AgMnI3O9 (space group P-1) by r²SCAN+rVV10 shifted to the HSE06 gap -> onset of direct absorption at 1 per μm 3.41 eV, calculated onset above band gap 0.03 eV, onset of direct absorption at 10 per μm 3.93 eV, direct absorption at 589 nm 0.00 per μm, efficiency of an ideal solar cell 0.5 μm thick by direct absorption 1.6 %
ThK3F7 (space group Cm) by r²SCAN shifted to the HSE06 gap -> onset of direct absorption at 1 per μm 8.49 eV, calculated onset above band gap 0.31 eV, onset of direct absorption at 10 per μm 9.44 eV, direct absorption at 589 nm 0.00 per μm, efficiency of an ideal solar cell 0.5 μm thick by direct absorption 0.0 %